DFT results

When L12 YPt<sub>3</sub> in No. 221 is calculated with PBEsol, the shear modulus μ is 84 GPa and the Young's modulus (Y) is 220 GPa.